First-principles data

[r2SCAN molecular dynamics] bare monoclinic HfO₂(1̄11) slab, one impact of a neutral 25 eV C atom, perpendicular incidence, aimed 0.1 Å off the highest Hf atom, path 1.69 Å from O (at the top) and 0.10 Å from Hf (0.9 Å below the top), substrate at 0 K (remark: not checked against measurements; one trajectory, not a mean): number of the slab's bonds left broken (between the atoms that remain, after relaxing) = 0.00